{"compound": "CoOTeZn", "space_group": "R3m", "method": "SevenNet-l3i5 (machine-learned potential)", "stiffness matrix element C11 [GPa]": 127.2, "stiffness matrix element C12 [GPa]": 79.99, "stiffness matrix element C13 [GPa]": 83.48, "stiffness matrix element C33 [GPa]": 167.1, "stiffness matrix element C44 [GPa]": 4.21}
{"compound": "AgAl3Ni", "space_group": "P3m1", "method": "EAM (force field)", "stiffness matrix element C11 [GPa]": 60.20, "stiffness matrix element C12 [GPa]": 89.91, "stiffness matrix element C13 [GPa]": 60.45, "stiffness matrix element C33 [GPa]": 137.2, "stiffness matrix element C44 [GPa]": 7.80}
{"compound": "Pb", "space_group": "Im-3m", "method": "WC", "remark": "doubtful: the cell is unstable against strain in DFT", "stiffness matrix element C11 [GPa]": 33.40, "stiffness matrix element C12 [GPa]": 53.12, "stiffness matrix element C44 [GPa]": 18.48}
{"compound": "bcc Zr", "method": "PET-OMAD-S (machine-learned potential)", "stiffness matrix element C11 [GPa]": 66.35, "stiffness matrix element C12 [GPa]": 88.62, "stiffness matrix element C44 [GPa]": 19.77}
{"compound": "NSc", "space_group": "P63mc", "system": "at the lattice parameters of GaN", "method": "SevenNet-l3i5 (machine-learned potential)", "stiffness matrix element C11 [GPa]": 461.0, "stiffness matrix element C12 [GPa]": 382.2, "stiffness matrix element C13 [GPa]": 373.2, "stiffness matrix element C33 [GPa]": 235.6, "stiffness matrix element C44 [GPa]": 34.82}
{"compound": "cubic BaO3Zr", "space_group": "Pm-3m", "system": "at 4 GPa", "method": "r²SCAN", "remark": "doubtful", "stiffness matrix element C11 [GPa]": 352.7}
{"compound": "LaO3Sc", "space_group": "P3m1", "method": "MACE-MPA-0 (machine-learned potential)", "stiffness matrix element C11 [GPa]": 152.1, "stiffness matrix element C12 [GPa]": 132.8, "stiffness matrix element C13 [GPa]": 61.98, "stiffness matrix element C33 [GPa]": 117.4, "stiffness matrix element C44 [GPa]": 45.24}
{"compound": "AlCsH4", "space_group": "I-4m2", "method": "MACE-MPA-0 (machine-learned potential)", "stiffness matrix element C11 [GPa]": 11.20, "stiffness matrix element C12 [GPa]": 18.95, "stiffness matrix element C13 [GPa]": 8.75, "stiffness matrix element C33 [GPa]": 15.85, "stiffness matrix element C44 [GPa]": -0.34}
{"compound": "Li2O", "space_group": "Pn-3m", "method": "GGA-PBEsol", "remark": "doubtful: the cell is unstable against strain in DFT", "stiffness matrix element C11 [GPa]": 47.33, "stiffness matrix element C12 [GPa]": 56.52, "stiffness matrix element C44 [GPa]": 32.36}
{"compound": "Al2Co", "space_group": "I4/mmm", "method": "PET-OMat-S (machine-learned potential)", "stiffness matrix element C11 [GPa]": 139.1, "stiffness matrix element C12 [GPa]": 151.1, "stiffness matrix element C13 [GPa]": 113.2, "stiffness matrix element C33 [GPa]": 172.0, "stiffness matrix element C44 [GPa]": 125.0}
{"compound": "NTa", "space_group": "P63mc", "system": "at the lattice parameters of WN", "method": "r²SCAN", "stiffness matrix element C11 [GPa]": 549.1, "stiffness matrix element C12 [GPa]": 204.2, "stiffness matrix element C13 [GPa]": 247.3, "stiffness matrix element C33 [GPa]": 801.8, "stiffness matrix element C44 [GPa]": -2.09}
{"compound": "Al2B2N3As", "space_group": "P3m1", "method": "PET-OMat-S (machine-learned potential)", "stiffness matrix element C11 [GPa]": 193.9, "stiffness matrix element C12 [GPa]": 222.7, "stiffness matrix element C13 [GPa]": 80.89, "stiffness matrix element C33 [GPa]": 450.5, "stiffness matrix element C44 [GPa]": 74.78}